Q: What does DFT (PBEsol) give for ZrFe₅O₃ [P31m]?
A: The near-Fermi-level density of states (DOS, window half-width ≈ 0.2 eV) is 0.823 states/eV per atom, the spin polarization P close to the Fermi level is -77.43 % and the highest spin magnetic moment among all atomic sites is 2.846 Bohr magnetons.

Q: What does hybrid DFT (HSE06) give for WRh₂ [Cmcm]?
A: The near-Fermi-level density of states (DOS, window half-width ≈ 0.2 eV) is 0.569 states/eV per atom.

Q: What does DFT (r2SCAN) give for YAuSi [P6̄2m]?
A: The near-Fermi-level density of states (DOS, window half-width ≈ 0.2 eV) is 0.154 states/eV per atom.

Q: What does hybrid DFT (HSE06) give for SrAu₃Zn₂ [P6/mmm]?
A: The near-Fermi-level density of states (DOS, window half-width ≈ 0.2 eV) is 0.333 states/eV per atom.